r2SCAN+rVV10 gives orthorhombic RbH2I (space group Pmmn) a hull distance of 28 meV/atom, a cohesion energy of 2.57 eV/atom, a crystallographic density Dx of 3.31 g/cm^3 and a formation enthalpy with spin-orbit coupling of -0.822 eV/atom.

r²SCAN predicts that the (10-14) surface of Zr2NiP2 (space group P63/mmc) (ending in P over Zr) has a γ_surf of 1.8 J m⁻².